Calculated properties

formula	space group	case	theory	result
Au3AlO6	C2/m, #12	+1% strain along [010], no Poisson relaxation	r2SCAN meta-GGA	calculated smallest valence-to-conduction band gap at the same k-point 1.315 eV
HgZn3Se4	P-4m2	-	HSE06 hybrid DFT	calculated smallest valence-to-conduction band gap at the same k-point 1.467 eV; hole eff. mass (directional harmonic avg.) 0.256 m_e
AgCdGaTe2Se	Cc	+3% biaxial strain in the (100) plane	PBEsol0	calculated smallest valence-to-conduction band gap at the same k-point 1.454 eV
LuOH	F-43m	-	HSE06 hybrid DFT	calculated smallest valence-to-conduction band gap at the same k-point 5.629 eV; hole eff. mass (directional harmonic avg.) 1.407 m_e